crystal, symmetry, system, functional, theoretical band gap [eV]
MnAl2Te4, I-42m, +1.12% shear strain between [001] and [110], evGW0@r2SCAN, 2.6